DFT results

Co₄LuSrGe₄ [Cmmm, orthorhombic] by AM05 -> volume 15.8 Å^3/atom